Calculated properties

Co₃PdNi(112̄0) slab in R3m, t_film = 7.6 Å by HSE06 (remark: doubtful: the run may have ended in a false, metastable or unconverged electronic or spin state) => mean density of states in a window of roughly ±0.2 eV centred on E_F 0.159 states/eV per atom, spin polarisation of the electronic states near the Fermi level 36.39 %, maximum local spin moment 2.244 μB
ZrBrCl, neutral Br-on-Cl antisite in a sheet, 36-atom cell by PBEsol (remark: doubtful) => electron affinity 3.04 eV
RhBiS₂ in R3̄m, point defect Bi_{S}⁰, 28-atom simulation cell, with respect to the elemental phases by r2SCAN (remark: doubtful) => defect formation enthalpy ΔH_f 2.29 eV
Rh₂Pd(100) slab in I4/mmm, t_film = 8.1 Å by HSE06 => calculated energy gap 0.00 eV
KAgC2 in P42/mmc by DD-RSH-CAM => calculated energy gap 5.12 eV
ZnAl in P4/nmm, point defect Cᵢ⁰, 32-atom host supercell by r2SCAN (remark: doubtful) => mean density of states in a window of roughly ±0.4 eV centred on E_F 0.298 states/eV per atom
In₄Al₃AsSb₆ in Cm, point defect Asᵢ⁰, 42-atom host supercell by LDA => calculated width of the largest electronic gap close to E_F 0.308 eV, calculated gap between the highest occupied and lowest unoccupied levels 0.000 eV
MgCdSe₂ in Pmc2₁, point defect v_{Se}⁰ (site 1 of 2), 32-atom host supercell by PBEsol => calculated width of the largest electronic gap close to E_F 1.763 eV, calculated gap between the highest occupied and lowest unoccupied levels 1.763 eV
HfTaGaC(112̄0) slab in P3̄m1, t_film = 7.9 Å by PBEsol => mean density of states in a window of roughly ±0.2 eV centred on E_F 0.589 states/eV per atom
BaMg3Ga2 in C2/m, (100) surface, 7.7 Å film by HSE03 => calculated energy gap 0.00 eV
La₃TiPd₁₂ in P4/mmm, point defect v_{Pd}⁰ (site 5 of 5), 32-atom host supercell by vdW-DF2 => mean density of states in a window of roughly ±0.4 eV centred on E_F 0.301 states/eV per atom
SrCaPt in F4̄3m, point defect v_{Ca}⁰, 48-atom simulation cell, with respect to the elemental phases by mBEEF (remark: doubtful: it includes the strain energy of another functional's geometry) => defect formation enthalpy ΔH_f 0.70 eV
ScIrBi(110) slab in F4̄3m, t_film = 6.8 Å by LDA => work function φ 4.01 eV
Nb₁₂SeS₃ in Fm3̄ by GFN1-xTB (tight binding) => cell volume per atom 19.3 Å³ per atom
Ti₂S₃ in P3̄1c by PBEsol => cell length a 5.823 Å, c 11.49 Å
MnSbTe(001) slab in P2₁/c, t_film = 11.8 Å by PBEsol => mean NN distance 2.529 Å, geometric slab thickness excluding atomic radii 10.18 Å, minimum atomic pair distance r_min 2.485 Å
In₃BiTe in P2₁/m by r2SCAN (remark: doubtful: it includes the strain energy of another functional's geometry) => formation energy per atom -0.10 eV per atom
Sr₃SeTe₂(100) slab in Immm, t_film = 9.1 Å by PBEsol => E_surf 0.66 J m-2
Pt₂PdSn₆(101̄0) slab in P3̄m1, t_film = 7.9 Å by LDA => work function φ 4.63 eV
LuNbO₄ in C2/m by HSE06 => cell volume per atom 14.8 Å³ per atom
ZrHf₂SeS₅ in Cm by LDA (remark: doubtful: it includes the strain energy of another functional's geometry) => mixing energy relative to ZrHf₂Se₆ and ZrHf₂S₆ in the P3̄1m structure 1.304 meV per atom
Ga₂AlSb₃ in Pmm2, point defect Al_{Ga}⁰ (site 2 of 3), 24-atom host supercell by PBE0 => calculated width of the largest electronic gap close to E_F 1.610 eV, calculated gap between the highest occupied and lowest unoccupied levels 1.610 eV
ScNi9In2 in C2/m, Ga substituting for In, 1 in 6 by r2SCAN => mean density of states in a window of roughly ±0.4 eV centred on E_F 0.924 states/eV per atom, spin polarisation of the electronic states near the Fermi level -39.85 %, net μ_spin per cell 9.484 μB, maximum local spin moment 0.473 μB
BaCaCuAl in R3m by HSE06 => mean density of states in a window of roughly ±0.4 eV centred on E_F 0.744 states/eV per atom